Computed values

Crystal & Space group & Case & Theory & Remark & Surface energy [J/m2] \\
\hline
Zn₂Cd₂Se₃Te & R3m & (112̄0) slab, 6.3 Å film & DFT (PBEsol) & - & 0.35 \\
ZnHg₂MgS₄ & R3m & (112̄0) slab, 8.0 Å film & SevenNet-l3i5 (machine-learned potential) & - & 0.27 \\
Ti2GaC & R-3m & (11-20) surface, 6.1 Å film & DFT (r2SCAN) & - & 2.53 \\
Ni₄Pt₃ & R3̄m & (112̄0) slab, 5.3 Å film & MEAM (force field) & - & 1.94 \\
BaRbBr₃ & Pmmn & (100) slab, 4.9 Å film & DFT (LDA) & doubtful: it includes the strain energy of another functional's geometry & 0.24 \\
GaCuGe & F4̄3m & (110) slab, 8.2 Å film & r2SCAN+SOC & doubtful: it includes the strain energy of another functional's geometry & 0.79 \\
NbTa₂CN₂ & P3m1 & (112̄0) slab, 8.9 Å film & optB88-vdW & doubtful: it includes the strain energy of another functional's geometry & 3.22 \\
Hf8Al & I4/mmm & (001) surface, 4.3 Å film & MS-PBEl & doubtful: it includes the strain energy of another functional's geometry & 1.60 \\
RbGeSbBr₆ & P312 & (112̄0) slab, 7.2 Å film & DFT (r2SCAN) & doubtful: it includes the strain energy of another functional's geometry & 0.07 \\
MoTa₈ & I4/mmm & (110) slab, 13.9 Å film & hybrid DFT (HSE06) & doubtful: it includes the strain energy of another functional's geometry & 2.70 \\
TaLaO₄ & I4₁/a & (001) slab, 11.5 Å film & DFT (r2SCAN) & - & 0.84 \\
Yb₂OS₂ & P2₁/c & (010) slab, 10.0 Å film & DFT (r2SCAN) & - & 1.27 \\
AlCu₂ & Cmcm & (001) slab, 6.4 Å film & EAM (force field) & - & 1.19 \\
WHfSi₂C₄ & P3m1 & (112̄0) slab, 6.4 Å film & PET-MAD-S 1.6 (machine-learned potential) & - & 1.95 \\
UN2 & Fm-3m & (111) surface, 9.0 Å film & DFT (PBEsol) & - & 1.21 \\
Hf₃Fe₂Si₄ & C2/m & (010) slab, 7.8 Å film & HSEsol & doubtful: it includes the strain energy of another functional's geometry & 1.71 \\
Au₂InSb & P6̄m2 & (112̄0) slab, 4.3 Å film & MS-B86bl & doubtful: it includes the strain energy of another functional's geometry & 0.55 \\
ZnCu₂AuY₄ & R3̄m & (101̄0) slab, 7.1 Å film & BLYP & doubtful: it includes the strain energy of another functional's geometry & 1.05 \\
RhScAs & P6̄2m & (101̄0) slab, 11.4 Å film & MACE-MPA-0 (machine-learned potential) & - & 1.41 \\
AlCuNiZr & F4̄3m & (110) slab, 8.6 Å film & HSE12s & doubtful: it includes the strain energy of another functional's geometry & 1.93 \\
PdMoHf₄ & P4/mmm & (110) slab, 9.4 Å film & DFT (PBEsol) & - & 1.95 \\
InTl₄Br₅ & I4/m & (100) slab, 5.2 Å film & DFT (r2SCAN) & - & 0.14 \\
MoRuAl & I4mm & (110) surface, 6.2 Å film & DFT (PBEsol) & - & 2.66 \\
AlNiCoTa & F4̄3m & (110) slab, 4.2 Å film & DFT (PBEsol) & - & 2.24 \\
beta-CsBiS2 & P21/c & (001) surface, 10.8 Å film & r2SCAN+SOC & doubtful: it includes the strain energy of another functional's geometry & 0.22 \\
Zn₄MgSe₅ & I4̄ & (100) slab, 9.0 Å film & DFT (LDA) & doubtful: it includes the strain energy of another functional's geometry & 0.88 \\
GaIn₄P₂As₃ & C2 & (100) slab, 4.7 Å film & DFT (r2SCAN) & - & 1.01 \\
CoPt & P4/nmm & (001) surface, 21.7 Å film & hybrid DFT (HSE06) & doubtful: it includes the strain energy of another functional's geometry & 0.18 \\
Ti₃VC₃N & R3m & (112̄0) slab, 4.5 Å film & PET-OMAD-S (machine-learned potential) & - & 3.74 \\
NbTiGe & P4/nmm & (101) slab, 9.7 Å film & hybrid DFT (HSE06) & doubtful: it includes the strain energy of another functional's geometry & 2.61 \\
TiZrSi & P4/nmm & (100) slab, 5.6 Å film & BEEF-vdW & - & 2.28 \\
ZnZr₃N & Cmcm & (110) slab, 9.5 Å film & HSEsol & doubtful: it includes the strain energy of another functional's geometry & 2.32 \\